## monoclinic zirconia (P2₁/c), S replacing O (S_O), charge +3, spin 1/2, on the O site with 3 Zr at a mean 2.09 Å, about C1 symmetry, nucleus: Zr with 6 O at 2.03 to 2.30 Å and 1 S at 2.98 Å, 2.98 Å from the atom with the most spin
HSE06 results
remark: this charge is never the stable one; the isotropic part lacks core polarization
axial ⁹¹Zr hyperfine coupling b (A∥ = a + 2b): -3.44 MHz